First-principles data

At the HSE06 on r2SCAN geometries level, an O atom (bonded to 1 In and 2 Ga; 3.06 Å from the defect) at an O vacancy holding two H (charge +2; as one H on metal and a hydroxyl; the missing O was bonded to 2 In and 1 Ga; nearest metals Ga at 1.9 Å, In at 2.7 Å, Ga at 3.0 Å, Ga at 3.2 Å and In at 3.4 Å) in amorphous In-Ga oxide (In:Ga = 1:2) (remark: such values missed their lab check; a learned potential made the glass) shows a ¹⁷O quadrupole coupling constant (C_Q) of 4.85 MHz.

According to LAK on r2SCAN geometries, an O atom (bonded to 3 In and 1 Zn; 3.16 Å from the defect) at interstitial H (charge -1; as H on metal; nearest metals Zn at 1.6 Å, In at 2.3 Å, In at 2.6 Å, Zn at 3.7 Å and Ga at 3.7 Å) in amorphous indium gallium zinc oxide with an atomic ratio of In:Ga:Zn = 3:1:1 (remark: such values missed their lab check; a learned potential made the glass; usually not the lowest form at this charge; includes a lasting rearrangement of the glass) has a ¹⁷O quadrupole coupling constant (C_Q) of 0.89 MHz.

According to r2SCAN with semicore states, an O atom (bonded to 2 In, 1 Ga and 1 Zn at 1.90 to 2.27 Å) in amorphous indium gallium zinc oxide with an atomic ratio of In:Ga:Zn = 3:2:1 (non-defective cell, melt-quench realization 3) (remark: such values missed their lab check; a learned potential made the glass; the sign means little, as η is near 1) has a ¹⁷O quadrupole coupling constant (C_Q) of 3.65 MHz.

At the HSE06 on r2SCAN geometries level, an O atom (bonded to 1 In and 2 Ga; 2.78 Å from the defect) at an O vacancy with one H 2.2 Å away (charge -1; as H on metal; the missing O was bonded to 1 In, 1 Ga and 2 Zn; the metals nearest to the vacant site are Ga at 1.7 Å, Zn at 1.8 Å, Zn at 2.3 Å, In at 2.4 Å and Zn at 2.9 Å) in a-InGaZnO₄ obtained at a quenching rate of 3 K ps⁻¹ (remark: such values missed their lab check; a learned potential made the glass; metals trap two of the electrons, and in HSE06 such forms are almost never as stable as charge +1) shows a ¹⁷O quadrupole coupling constant (C_Q) of 4.42 MHz.

At the r2SCAN with semicore states level, an O atom (bonded to 3 Ga at 1.82 to 2.00 Å) (the 2nd highest in coupling of 3 such) in amorphous Ga2O3 (defect-free, quenched sample 8) (remark: such values missed their lab check; a learned potential made the glass) shows a ¹⁷O quadrupole coupling constant (C_Q) of 4.82 MHz.

At the DFT (r2SCAN) level, an O atom (bonded to 2 In and 2 Zn; 3.35 Å from the defect) at an O vacancy with one H 2.6 Å away (charge -1; as H on metal; the missing O was bonded to 2 In and 1 Zn; the metals nearest to the vacant site are Zn at 1.7 Å, In at 1.7 Å, In at 1.9 Å, In at 3.2 Å and Zn at 3.7 Å) in amorphous In-Zn mixed oxide with a molar In-to-Zn ratio of 1:2 (remark: such values missed their lab check; a learned potential made the glass; metals trap two of the electrons, and in HSE06 such forms are almost never as stable as charge +1) shows a ¹⁷O quadrupole coupling constant (C_Q) of 1.64 MHz and a ηQ of 0.72.

According to LAK on r2SCAN geometries, an O atom (bonded to 3 In and 1 Ga; 3.87 Å from the defect) at interstitial H (charge +1; as a hydroxyl; nearest metals In at 2.6 Å, In at 2.8 Å, In at 2.8 Å, Ga at 3.3 Å and In at 3.6 Å) in amorphous In-Ga mixed oxide with a molar In-to-Ga ratio of 2:1 (remark: such values missed their lab check; a learned potential made the glass; the sign means little, as η is near 1) has a ¹⁷O quadrupole coupling constant (C_Q) of -3.12 MHz.

At the DFT (r2SCAN) level, an O atom (bonded to 3 In and 1 Zn; 3.49 Å from the defect) at interstitial H (charge +1; as a hydroxyl; nearest metals In at 2.6 Å, Zn at 2.7 Å, In at 2.8 Å, Zn at 2.9 Å and In at 3.0 Å) in amorphous indium gallium zinc oxide with an atomic ratio of In:Ga:Zn = 1:2:1 (remark: such values missed their lab check; a learned potential made the glass) shows a ¹⁷O quadrupole coupling constant (C_Q) of 4.00 MHz and a ηQ of 0.42.

At the LAK on r2SCAN geometries level, an O atom (bonded to 1 Ga and 3 Zn; 2.61 Å from the defect) at an O vacancy (charge +2; the missing O was bonded to 5 Zn; nearest metals Zn at 2.3 Å, Zn at 2.3 Å, Zn at 2.4 Å, Zn at 2.6 Å and Zn at 2.7 Å) in amorphous Ga-Zn oxide (Ga:Zn = 1:5) (remark: such values missed their lab check; a learned potential made the glass; includes a lasting rearrangement of the glass) shows a ¹⁷O quadrupole coupling constant (C_Q) of -2.69 MHz.

At the DFT (r2SCAN) level, an O atom (of a hydroxyl; neighbours Ga at 1.97 Å (which has 5 O), Ga at 2.10 Å (5 O), Ga at 2.23 Å (5 O); H at 0.964 Å; 0.96 Å from the defect) at interstitial H (charge -1; as a hydroxyl; nearest metals Ga at 2.6 Å, Ga at 2.6 Å, Ga at 2.7 Å, Ga at 2.8 Å and Ga at 3.0 Å) in amorphous In-Ga mixed oxide with a molar In-to-Ga ratio of 1:5 (remark: such values missed their lab check; a learned potential made the glass; metals trap two of the electrons, and in HSE06 such forms are almost never as stable as charge +1; includes a lasting rearrangement of the glass) shows a ¹⁷O quadrupole coupling constant (C_Q) of -7.05 MHz and a ηQ of 0.52.

At the LAK on r2SCAN geometries level, an O atom (bonded to 1 In, 2 Ga and 1 Zn at 1.84 to 2.45 Å) in amorphous indium gallium zinc oxide with an atomic ratio of In:Ga:Zn = 2:3:1 (non-defective cell, melt-quench realization 5) (remark: such values missed their lab check; a learned potential made the glass) shows a ¹⁷O quadrupole coupling constant (C_Q) of 2.76 MHz.

According to LAK on r2SCAN geometries, an O atom (bonded to 1 In and 3 Zn; 3.38 Å from the defect) at interstitial H (charge -1; as H on metal; nearest metals Zn at 1.7 Å, In at 1.9 Å, Zn at 2.2 Å, Zn at 3.3 Å and In at 3.5 Å) in amorphous indium gallium zinc oxide with an atomic ratio of In:Ga:Zn = 5:1:6 (remark: such values missed their lab check; a learned potential made the glass; usually not the lowest form at this charge) has a ¹⁷O quadrupole coupling constant (C_Q) of 2.61 MHz.

According to DFT (r2SCAN), an O atom (bonded to 1 In and 2 Ga; 2.74 Å from the defect) at interstitial H (charge -1; as H on metal; nearest metals Zn at 1.7 Å, In at 1.8 Å, Ga at 2.8 Å, Ga at 2.9 Å and Ga at 3.4 Å) in amorphous indium gallium zinc oxide with an atomic ratio of In:Ga:Zn = 1:4:1 (remark: such values missed their lab check; a learned potential made the glass; usually not the lowest form at this charge) has a ¹⁷O quadrupole coupling constant (C_Q) of 5.03 MHz and a ηQ of 0.35.

At the HSE06 on r2SCAN geometries level, an O atom (bonded to 3 Ga; 3.39 Å from the defect) at interstitial H (charge +1; as a hydroxyl; nearest metals Ga at 2.3 Å, Ga at 2.4 Å, Ga at 2.5 Å, Ga at 2.6 Å and Ga at 3.4 Å) in amorphous Ga-Zn mixed oxide with a molar Ga-to-Zn ratio of 5:1 (remark: such values missed their lab check; a learned potential made the glass; includes a lasting rearrangement of the glass) shows a ¹⁷O quadrupole coupling constant (C_Q) of 5.91 MHz.

At the LAK on r2SCAN geometries level, an O atom (bonded to 2 Ga and 1 Zn at 1.78 to 1.95 Å) in amorphous Ga-Zn mixed oxide with a molar Ga-to-Zn ratio of 2:1 (non-defective cell, melt-quench realization 6) (remark: such values missed their lab check; a learned potential made the glass) shows a ¹⁷O quadrupole coupling constant (C_Q) of 4.62 MHz.

At the HSE06 on r2SCAN geometries level, an O atom (bonded to 2 In and 2 Ga; 3.87 Å from the defect) at interstitial H (charge +1; as a hydroxyl; nearest metals Ga at 2.2 Å, In at 2.6 Å, In at 3.0 Å, Ga at 3.1 Å and In at 3.2 Å) in amorphous In-Ga oxide (In:Ga = 3:1) (remark: such values missed their lab check; a learned potential made the glass) shows a ¹⁷O quadrupole coupling constant (C_Q) of -2.34 MHz.